crystal; case; functional; remark; Fermi-level-independent charge state within the band gap of Si [e]
V_O defect in the interface region of Si4O5N2 on Si(001); a-Si4O5N2 side, 0.6 Å from interface 1, site with 2 Si nearest neighbors; DFT (r2SCAN); "one site in one model; shallow levels aren't counted"; 0.00